Calculated properties

alpha-GeTe (No. 160), compare: structure by RPBE against the same structure relaxed again -> ΔE (RPBE) relative to the lower-lying structure in the trial report 43 meV atom⁻¹